DFT results

With SevenNet-0+D3(BJ) (machine-learned potential), we obtain for W2SeS2Te [No. 1] an average volume per atom of 20.0 A^3/atom.
Calculations on MgHgS2 [Pmc21] with AK13 yield a calculated minimum vertical band gap of 2.451 eV.